Simulation summary

- OsMnF6 [R-3]: DFT (r2SCAN) volumetric mass density 5.57 g/cc, atomisation energy per atom 4.34 eV per atom
- Ag2SrSiS4 [I-42m]: r2SCAN+rVV10 volumetric mass density 4.43 g/cc, E_hull (compound itself excluded from the hull) -12 meV atom⁻¹, atomisation energy per atom 4.20 eV per atom; vs expt.: density = 4.379 g/cm³ (tetragonal, X-ray density)
- YLiTe2 [P3m1]: DFT (r2SCAN) volumetric mass density 4.60 g/cc, E_hull (compound itself excluded from the hull) 16 meV atom⁻¹, atomisation energy per atom 4.08 eV per atom
- AgMg3 [Pm-3m]: DFT (r2SCAN) volumetric mass density 3.79 g/cc, atomisation energy per atom 2.08 eV per atom, DOS(E_F) 0.33 per eV per atom
- Nb2AsN [P63/mmc]: DFT-PBE volumetric mass density 8.00 g/cc, E_hull (compound itself excluded from the hull) 161 meV atom⁻¹, atomisation energy per atom 6.31 eV per atom, DOS(E_F) 0.54 per eV per atom
- Pb2Cs2S3 [R-3m]: r2SCAN+rVV10 volumetric mass density 4.55 g/cc, E_hull (compound itself excluded from the hull) 99 meV atom⁻¹, atomisation energy per atom 3.29 eV per atom
- CdSnAs2 [Pna21]: DFT-PBE volumetric mass density 5.38 g/cc, E_hull (compound itself excluded from the hull) 9 meV atom⁻¹, atomisation energy per atom 2.59 eV per atom, DOS(E_F) 0.003 per eV per atom; vs expt.: CdSnAs2 (chalcopyrite, I-42d): density = 5.72 g/cm³
- CuBrCl [P21]: r2SCAN+rVV10 volumetric mass density 4.42 g/cc, E_hull (compound itself excluded from the hull) 27 meV atom⁻¹, atomisation energy per atom 2.89 eV per atom
- TlAlTe2 [P21/c]: r2SCAN+rVV10 volumetric mass density 6.07 g/cc, E_hull (compound itself excluded from the hull) 52 meV atom⁻¹, atomisation energy per atom 3.27 eV per atom
- InIr3NpY [P-3m1]: DFT (r2SCAN) volumetric mass density 14.72 g/cc, atomisation energy per atom 6.07 eV per atom, DOS(E_F) 0.542 per eV per atom
- MnBaNa2O4F [I4/mcm]: DFT (r2SCAN) volumetric mass density 4.25 g/cc, E_hull (compound itself excluded from the hull) 10 meV atom⁻¹, atomisation energy per atom 4.61 eV per atom
- TiLi2O3 [Immm]: DFT (r2SCAN) volumetric mass density 3.56 g/cc, atomisation energy per atom 5.58 eV per atom; vs expt.: TiLi2O3 (C2/c): density = 3.42 g/cm³
- Pd5Rh2Ru [P4/mmm]: DFT-PBE volumetric mass density 11.78 g/cc, E_hull (compound itself excluded from the hull) 5 meV atom⁻¹, atomisation energy per atom 4.59 eV per atom, DOS(E_F) 1.61 per eV per atom
- Hg5CsCl11 [C2/m]: DFT-PBE volumetric mass density 4.27 g/cc, E_hull (compound itself excluded from the hull) 2 meV atom⁻¹, atomisation energy per atom 1.86 eV per atom
- Co3GdB2 [P6/mmm]: DFT (r2SCAN) volumetric mass density 9.09 g/cc, atomisation energy per atom 5.46 eV per atom
- RuZr5Sb2 [I4/mcm]: DFT (r2SCAN) volumetric mass density 7.66 g/cc, E_hull (compound itself excluded from the hull) 74 meV atom⁻¹, atomisation energy per atom 5.64 eV per atom, DOS(E_F) 0.96 per eV per atom
- Nb2TiBr6 [P1]: r2SCAN+rVV10 volumetric mass density 5.18 g/cc, E_hull (compound itself excluded from the hull) 33 meV atom⁻¹, atomisation energy per atom 4.16 eV per atom
- Ba2Sb [I4/mmm]: DFT-PBE volumetric mass density 4.41 g/cc, E_hull (compound itself excluded from the hull) 162 meV atom⁻¹, atomisation energy per atom 2.90 eV per atom, DOS(E_F) 0.60 per eV per atom; vs expt.: Ba2Sb (La2Sb type, I4/mmm): density = 5.23 g/cm³ (X-ray diffraction)
- Co3ScB2 [P6/mmm]: DFT-PBE volumetric mass density 6.57 g/cc, E_hull (compound itself excluded from the hull) -34 meV atom⁻¹, atomisation energy per atom 5.83 eV per atom, DOS(E_F) 0.49 per eV per atom
- Bi4Au4Gd3 [P-43m]: DFT (r2SCAN) volumetric mass density 11.08 g/cc, atomisation energy per atom 3.79 eV per atom, DOS(E_F) 0.439 per eV per atom
- AgRb2SbI6 [P-3]: r2SCAN+rVV10 volumetric mass density 4.73 g/cc, E_hull (compound itself excluded from the hull) 28 meV atom⁻¹, atomisation energy per atom 2.52 eV per atom
- TaRbF6 [Fm-3m]: DFT-PBE volumetric mass density 2.89 g/cc, E_hull (compound itself excluded from the hull) -73 meV atom⁻¹, atomisation energy per atom 5.27 eV per atom
- Cu3PSe4 [Pmn21]: r2SCAN+D3 volumetric mass density 5.58 g/cc, E_hull (compound itself excluded from the hull) -32 meV atom⁻¹
- MnFe3B2 [Fmm2]: DFT (r2SCAN) volumetric mass density 7.23 g/cc, E_hull (compound itself excluded from the hull) 40 meV atom⁻¹, atomisation energy per atom 5.17 eV per atom, DOS(E_F) 0.51 per eV per atom